palladosilicide (Pd2Si), point defect S_i
functional: DFT-r2SCAN
volume that one added S atom takes up: 20.0 Å³
change of the cell's net moment with one S atom added: 0.00 μB

copper germanide Cu13Ge2 (space group #2), point defect S_i
functional: DFT-r2SCAN
volume that one added S atom takes up: 24.0 Å³
change of the cell's net moment with one S atom added: 0.00 μB

scandium indium telluride Sc3In2Te6 (space group #12), point defect S_i
functional: r2SCAN+rVV10
volume that one added S atom takes up: 38.4 Å³
change of the cell's net moment with one S atom added: 0.00 μB

scandium zirconium nitride ScZr3N4 (space group #221), point defect S_i
functional: DFT-r2SCAN
remark: with one N atom pushed out of its site
volume that one added S atom takes up: 23.4 Å³

tantalum aluminum carbide Ta3Al2C (space group #213), point defect S_i
functional: DFT-r2SCAN
remark: with one C atom pushed out of its site
volume that one added S atom takes up: 20.2 Å³

orthorhombic Ru2Si3, point defect S_i
functional: DFT-r2SCAN
volume that one added S atom takes up: 13.3 Å³
change of the cell's net moment with one S atom added: 0.84 μB

Sr6Cu3N5 (space group P42mc), interstitial S
functional: DFT-r2SCAN
volume that one added S atom takes up: 47.3 Å³
change of the cell's net moment with one S atom added: 2 μB

Zr4CN3 (space group #166), point defect S_i
functional: DFT-r2SCAN
remark: with one N atom pushed out of its site
volume that one added S atom takes up: 21.2 Å³

vanadium molybdenum carbide VMoC (space group #156), point defect S_i
functional: DFT-r2SCAN
volume that one added S atom takes up: 12.7 Å³
change of the cell's net moment with one S atom added: 0.00 μB

titanium rhodium nitride Ti3RhN (space group #63), point defect S_i
functional: DFT-r2SCAN
volume that one added S atom takes up: 16.9 Å³
change of the cell's net moment with one S atom added: 0.00 μB

Mo-Zn compound MoZn7 (space group #225), point defect S_i
functional: DFT-r2SCAN
volume that one added S atom takes up: 23.3 Å³
change of the cell's net moment with one S atom added: 0.00 μB

hafnium molybdenum carbide Hf2MoC3 (space group #164), point defect S_i
functional: DFT-r2SCAN
remark: with one C atom pushed out of its site
volume that one added S atom takes up: 25.4 Å³

ordered Hf0.5Zr0.5N (space group #166), point defect S_i
functional: DFT-r2SCAN
remark: with one N atom pushed out of its site
volume that one added S atom takes up: 23.4 Å³